crystal	space group	case	functional	remark	result
chalcopyrite AgInS2	I-42d	-1.5% biaxial strain in the (001) plane	GAM	-	ΔE vs. the undeformed cell 1.758 meV per atom; average in-plane stress (σxx + σyy)/2 (tensile > 0) -0.659 GPa
Al3CuNiPt	P3m1	ε_[1-100] = +1.2%, uniaxial	DFT (PBEsol)	doubtful	ΔE vs. the undeformed cell 0.383 meV per atom
Nb4Ta3	I4/mmm	+1.5% (110) biaxial strain	PET-OMat-S (machine-learned potential)	-	ΔE vs. the undeformed cell 1.831 meV per atom; average in-plane stress (σxx + σyy)/2 (tensile > 0) 1.262 GPa
Ga3InSTe3	P3m1	-2% (0001) biaxial strain	r2SCAN+D3(BJ)	-	ΔE vs. the undeformed cell 7.486 meV per atom; average in-plane stress (σxx + σyy)/2 (tensile > 0) -2.106 GPa
Al4GaInP6	P3m1	-2% (0001) biaxial strain	GFN1-xTB (tight binding)	-	ΔE vs. the undeformed cell 8.425 meV per atom; average in-plane stress (σxx + σyy)/2 (tensile > 0) -3.130 GPa
scheelite LuNbO4	I4_1/a	-0.5% (001) biaxial strain	DFT (PBEsol)	-	ΔE vs. the undeformed cell 0.678 meV per atom; average in-plane stress (σxx + σyy)/2 (tensile > 0) -1.857 GPa
Ba2IrNiO6	Fm-3m	+3% biaxial strain in the (001) plane	HSE06 hybrid DFT	doubtful: two programs disagree under PBEsol	ΔE vs. the undeformed cell 14.27 meV per atom; average in-plane stress (σxx + σyy)/2 (tensile > 0) 5.529 GPa
Ni2O6SbSc	R3	-1.5% (11-20) biaxial strain	SevenNet-l3i5 (machine-learned potential)	not the ground state	ΔE vs. the undeformed cell 4.205 meV per atom; average in-plane stress (σxx + σyy)/2 (tensile > 0) -4.061 GPa
GaN4Sc2Y	Cmmm	-0.8% (001) biaxial strain	DFT (PBEsol)	-	ΔE vs. the undeformed cell 1.993 meV per atom; average in-plane stress (σxx + σyy)/2 (tensile > 0) -3.228 GPa
AgAlS2	P3m1	+3% biaxial strain in (0001), no Poisson relaxation	r2SCAN meta-GGA	-	ΔE vs. the undeformed cell 18.25 meV per atom; average in-plane stress (σxx + σyy)/2 (tensile > 0) 4.971 GPa
BaMg2S2Se	Immm	ε_[001] = +3%, uniaxial	optB88-vdW	-	ΔE vs. the undeformed cell 6.193 meV per atom; uniaxial stress (tension positive) 2.246 GPa
rhombohedral perovskite KNbO3	-	+1% biaxial strain in (10-10), no Poisson relaxation	vdW-DF	-	ΔE vs. the undeformed cell 1.919 meV per atom; average in-plane stress (σxx + σyy)/2 (tensile > 0) 2.106 GPa
FeInRh2	P4/mmm	-4.5% uniaxial deformation along [100], cell otherwise fixed	MACE-MPA-0 (machine-learned potential)	-	ΔE vs. the undeformed cell 27.84 meV per atom; uniaxial stress (tension positive) -13.74 GPa
NaCl-type BaTe	-	+3% biaxial strain in (110), no Poisson relaxation	DFT (PBEsol)	-	ΔE vs. the undeformed cell 15.90 meV per atom; average in-plane stress (σxx + σyy)/2 (tensile > 0) 1.957 GPa
MgO2Zn	P4/mmm	ε_[110] = +0.5%, uniaxial	SCAN+rVV10	-	ΔE vs. the undeformed cell 0.164 meV per atom; uniaxial stress (tension positive) 1.133 GPa
CaS	P6_3/mmc	ε_[11-20] = -1%, uniaxial	DFT (PBEsol)	-	ΔE vs. the undeformed cell 0.652 meV per atom; uniaxial stress (tension positive) -0.917 GPa
Ni6SnTa	P4/mmm	-2% (110) biaxial strain	PET-OMat-S (machine-learned potential)	-	ΔE vs. the undeformed cell 10.50 meV per atom; average in-plane stress (σxx + σyy)/2 (tensile > 0) -6.702 GPa
AgCl3Mg	R-3	+4.5% (0001) biaxial strain	r2SCAN+D3(BJ)-ATM	-	ΔE vs. the undeformed cell 16.98 meV per atom; average in-plane stress (σxx + σyy)/2 (tensile > 0) 2.468 GPa
AgCu5	P4/mmm	ε_[110] = -1.5%, uniaxial	DFT-LDA	doubtful: the k-mesh, or the interpolation on it, may be too coarse	ΔE vs. the undeformed cell 0.591 meV per atom; uniaxial stress (tension positive) -0.752 GPa
AlGa3N4	I-42m	ε_[001] = -4.5%, uniaxial	r2SCAN meta-GGA	-	ΔE vs. the undeformed cell 12.13 meV per atom; uniaxial stress (tension positive) -7.169 GPa
cubic spinel CdIn2O4	-	+2% biaxial strain in (110), no Poisson relaxation	PET-OMat-S (machine-learned potential)	-	ΔE vs. the undeformed cell 9.875 meV per atom; average in-plane stress (σxx + σyy)/2 (tensile > 0) 5.199 GPa
half-Heusler IrSbTi	-	ε_[110] = -2.4%, uniaxial	r2SCAN meta-GGA	-	ΔE vs. the undeformed cell 6.809 meV per atom; uniaxial stress (tension positive) -4.560 GPa
D019 Co3W	-	-1.5% (10-10) biaxial strain	EAM (force field)	-	ΔE vs. the undeformed cell -35.23 meV per atom; average in-plane stress (σxx + σyy)/2 (tensile > 0) 6.676 GPa
A15 Nb3Sb	-	-1.2% (110) biaxial strain	PET-MAD-S 1.6 (machine-learned potential)	-	ΔE vs. the undeformed cell 4.642 meV per atom; average in-plane stress (σxx + σyy)/2 (tensile > 0) -3.466 GPa
InGaN2	I-42d	-1% biaxial strain in the (001) plane	CHGNet 0.3.0 (machine-learned potential)	-	ΔE vs. the undeformed cell 1.164 meV per atom; average in-plane stress (σxx + σyy)/2 (tensile > 0) -1.276 GPa
2H-Se2W	-	ε_[11-20] = -0.5%, uniaxial	GFN1-xTB (tight binding)	-	ΔE vs. the undeformed cell 0.263 meV per atom; uniaxial stress (tension positive) -0.909 GPa
corundum-type O3V2	R-3c	ε_[0001] = +0.8%, uniaxial	SevenNet-0 (machine-learned potential)	-	ΔE vs. the undeformed cell 0.243 meV per atom; uniaxial stress (tension positive) 0.888 GPa
YAP (AlO3Y)	-	ε_[100] = -1.2%, uniaxial	rMS-RPBEl	-	ΔE vs. the undeformed cell 1.165 meV per atom; uniaxial stress (tension positive) -2.838 GPa
S3SeSn2	Ima2	-1% (001) biaxial strain	DFT (PBEsol)	-	ΔE vs. the undeformed cell 1.315 meV per atom; average in-plane stress (σxx + σyy)/2 (tensile > 0) -0.894 GPa
Br4RaSr	R-3m	+3% (0001) biaxial strain	PET-MAD-S 1.6+D3(BJ) (machine-learned potential)	-	ΔE vs. the undeformed cell 5.323 meV per atom; average in-plane stress (σxx + σyy)/2 (tensile > 0) 0.801 GPa
Ga4S5Se3	P1	-2.4% (001) biaxial strain	DFT (PBEsol)	-	ΔE vs. the undeformed cell 5.161 meV per atom; average in-plane stress (σxx + σyy)/2 (tensile > 0) -1.588 GPa
BaCu2F2S2Sr	P4mm	[110], [001] shear strain component = +2.4%	PET-MAD-S 1.6 (machine-learned potential)	-	ΔE vs. the undeformed cell 1.131 meV per atom; shear stress 0.877 GPa